Computed values

Calculations on C21H14O5 [P-1] with r2SCAN+rVV10 yield an electrons per atom (filled shells, C 2p) of 2.6, a band centre from the valence band top (filled shells, C 2p) of -5.00 eV, an electrons per atom (filled shells, H 1s) of 0.7, a band centre from the valence band top (filled shells, H 1s) of -5.13 eV, an electrons per atom (filled shells, O 2p) of 4.3 and a band centre from the valence band top (filled shells, O 2p) of -4.50 eV.
Calculations on Mn2SnS6 [C2/m] with r2SCAN+rVV10 yield a mean Bader charge (Mn) of 1.35 e, a mean Bader charge (Sn) of 1.70 e and a mean Bader charge (S) of -0.73 e.